1. Sc2Ir5Sn (Pbam): r²SCAN reflectance (450 nm) 59 %, reflectance (550 nm) 56 %, reflectance (633 nm) 53 %, reflectance (650 nm) 52 %
2. KTlGeO4 (P21/m): r2SCAN shifted to the HSE06 gap refractive index at 589 nm (nearly perpendicular to the ab plane) 1.87, refractive index at 589 nm (along b) 1.95, refractive index at 589 nm (at 8° from a) 2.02
3. ScHfS₃ (P2₁/m, No. 11): HSE06 calculated band gap 0.00 eV
4. LaHfCu (P4/nmm, No. 129): r²SCAN calculated band gap 0.00 eV
5. Sc₂Ni₂Sn (Immm, No. 71): r²SCAN colour CIELAB (L*) 77, colour CIELAB (a*) -1, colour CIELAB (b*) 2, colour CIELAB (C*) 2
6. ZrPtSi (Pnma, No. 62): r²SCAN mean Bader charge (Zr) 1.63 e, mean Bader charge (Pt) -1.50 e, mean Bader charge (Si) -0.13 e
7. MgNi₆In₅ (Immm, No. 71): r²SCAN mean Bader basin volume (Mg) 5.5 Å³, mean Bader basin volume (Ni) 14.8 Å³, mean Bader basin volume (In) 16.9 Å³
8. BaScHO₂ (P3₂21, No. 154): r²SCAN electrons per atom (filled shells, H 1s) 1.5, band centre from the valence band top (filled shells, H 1s) -1.49 eV